Simulation summary

compound	symmetry	system	functional	remark	result
Ca2 N2 S1	C2/c	-	DFT (r2SCAN)	-	density of states within about 0.2 eV of the Fermi energy 0.476 states/eV per atom
Ba3 Nb4 O15 Sr2	P3m1	-	DFT (r2SCAN)	-	computed smallest direct gap 3.170 eV
ordered Cd₀.₇₅Zn₀.₂₅Te	P4̄3m	-	MS-PBEl	-	cell volume per atom 34 Å³ per atom
ScZrNi4Al2	P-6m2	-	HSEsol	without LO-TO splitting	ω_max(Γ) 361 cm^-1
Pt3PdSe8	R-3m	-	r2SCAN+D3(BJ)	-	density of states within about 0.4 eV of the Fermi energy 0.137 states/eV per atom
CdSn2O2I2	C2/m	on the lattice of CdSn2O2Br2	DFT-LDA	-	computed Eg 0.8 eV
Mg1 S4 V2	Imm2	at p = 4 GPa	PET-MAD-S 1.6 (machine-learned potential)	-	incompressibility 108 GPa
O4 Sc1 W1	Cmmm	-	hybrid DFT (HSE06)	-	density of states within about 0.2 eV of the Fermi energy 0.082 states/eV per atom; Voigt–Reuss–Hill shear modulus 99.82 GPa; VRH-averaged elastic modulus E 261.2 GPa; VRH Poisson's ratio 0.308; vL (polycrystal) 7.150 km/s; polycrystalline shear wave velocity 3.763 km/s